compound  space group  method  result  experimental value
Na2AgCrCl6  P21/c, #14  r2SCAN+U  site moments (Cr) 2.78 μB  -
Tl2NpCl4F2  C2/m  r2SCAN+rVV10  site moments (Np) 2.50 μB  -
Fe2CoInN  P4/mmm, #123  r2SCAN  site moments (Fe) 2.13 μB; site moments (Co) 1.15 μB; site moments (In) -0.10 μB; site moments (N) 0.07 μB  -
Fe5Ni2  I4/mmm  r2SCAN  site moments (Ni) 0.83 μB  -
MgMoF6  R-3  r2SCAN+U  site moments (Mo) 1.13 μB  -
CrUS4  P2/m, #10  r2SCAN+rVV10  site moments (Cr) 2.71 μB; site moments (U) 1.31 μB  -
EuCrF6  Fm-3m, #225  r2SCAN+U  site moments (Eu) 5.91 μB; site moments (Cr) 2.37 μB  -
Rb2CoBr2F2  C2/m, #12  r2SCAN+U+rVV10  site moments (Co) 2.51 μB; site moments (Br) 0.05 μB; site moments (F) 0.04 μB  -
V2CrPd8  C2/m  r2SCAN  site moments (V) -1.54 μB; site moments (Cr) 3.40 μB  -
UAs2  Pnma, #62  r2SCAN  site moments (U) 2.04 μB  UAs2 (P4/nmm): ordered moment = 1.61 μB (for U, neutron diffraction)
Hg3UF6  P-31m, #162  r2SCAN+rVV10  site moments (U) 0.87 μB  -
La4Ge2As  I-42d  r2SCAN  site moments (La) 0.06 μB  -
ScFe3Co8Ga4  R-3m  r2SCAN  site moments (Sc) -0.24 μB  -
Fe6PdPt5  Immm, #71  r2SCAN  site moments (Pd) 0.36 μB  -
Ti12GaSn3  Pmmm  r2SCAN  site moments (Ga) -0.05 μB  -
BaCa2MgNi  P4/mmm  r2SCAN  site moments (Ba) 0.18 μB; site moments (Ni) 0.23 μB  -
Ce4IrBr5  C2/m  r2SCAN+U  site moments (Ir) -0.14 μB  -
K2CrNpTe4  P2/m  r2SCAN+rVV10  site moments (Cr) 3.43 μB; site moments (Np) 3.75 μB  -
Ni15Zn4Al  P4/mmm, #123  r2SCAN  site moments (Al) -0.03 μB  -
Fe8Sn  I4/mmm  r2SCAN  site moments (Sn) -0.08 μB  -
Li2MnP2O7  P21/c, #14  r2SCAN+U  site moments (Mn) 4.27 μB  -
UPu6O12  R-3, #148  r2SCAN+U  site moments (U) 1.00 μB  -
A-site-ordered BaYMn2O6  C2/m, #12  r2SCAN+U  site moments (Mn) 3.12 μB  -
ScMnFe2C  P4/mmm, #123  r2SCAN  site moments (Sc) -0.57 μB; site moments (Mn) 2.88 μB; site moments (Fe) 2.50 μB; site moments (C) -0.11 μB  -